Q: What does the study of doping limits (r2SCAN+rVV10, against HSE06's band edges) give for orthorhombic CaSrGe in Pnma?
A: The n-type doping limit below the conduction-band bottom is -0.658 eV and the p-type doping limit above the valence-band top is -0.56 eV.

Q: What does the study of doping limits (r2SCAN, against HSE06's band edges) give for monoclinic ordered Mg0.8Zn0.2O in C2/m?
A: The n-type doping limit below the conduction-band bottom is 1.337 eV and the p-type doping limit above the valence-band top is 0.35 eV.

Q: What does the study of doping limits (r2SCAN, against HSE06's band edges) give for orthorhombic ordered InAs0.25P0.75 in Amm2?
A: The n-type doping limit below the conduction-band bottom is -0.98 eV and the p-type doping limit above the valence-band top is -0.47 eV.

Task: estimate the the study of doping limits (r2SCAN, against HSE06's band edges) result for LiCaSb in Pnma.
Answer: n-type doping limit below the conduction-band bottom -0.38 eV, p-type doping limit above the valence-band top -1.05 eV and lower doping limit -1.05 eV

Task: estimate the the study of doping limits (r2SCAN, against HSE06's band edges) result for In2SbP in I-42d.
Answer: n-type doping limit below the conduction-band bottom -0.89 eV and p-type doping limit above the valence-band top -0.56 eV

Q: What does the study of doping limits (r2SCAN+rVV10, against HSE06's band edges) give for tetragonal zinc aluminum telluride in I-4?
A: The n-type doping limit below the conduction-band bottom is 0.58 eV, the p-type doping limit above the valence-band top is 0.49 eV and the lower doping limit is 0.49 eV.

Q: What does the study of doping limits (r2SCAN, against HSE06's band edges) give for hexagonal GaLuO3 in P6_3cm?
A: The n-type doping limit below the conduction-band bottom is -0.33 eV, the p-type doping limit above the valence-band top is 1.34 eV and the lower doping limit is -0.33 eV.

Q: What does the study of doping limits (r2SCAN, against HSE06's band edges) give for monoclinic GaZnCuSe3 in Cm?
A: The n-type doping limit below the conduction-band bottom is 0.32 eV and the p-type doping limit above the valence-band top is -0.07 eV.

Task: estimate the the study of doping limits (r2SCAN, against HSE06's band edges) result for monoclinic GaSi3C3N in Pm.
Answer: n-type doping limit below the conduction-band bottom 0.86 eV, p-type doping limit above the valence-band top 1.59 eV and higher doping limit 1.59 eV

Task: estimate the the study of doping limits (r2SCAN, against HSE06's band edges) result for HfGeO4 in I41/a.
Answer: n-type doping limit below the conduction-band bottom 1.31 eV, p-type doping limit above the valence-band top 1.14 eV and lower doping limit 1.14 eV

Task: estimate the the study of doping limits (r2SCAN+rVV10, against HSE06's band edges) result for tetragonal CaB2C2 in I4/mcm.
Answer: n-type doping limit below the conduction-band bottom -1.88 eV and p-type doping limit above the valence-band top -0.25 eV

Q: What does the study of doping limits (r2SCAN, against HSE06's band edges) give for cubic double perovskite MoCaBa2O6?
A: The n-type doping limit below the conduction-band bottom is -0.86 eV.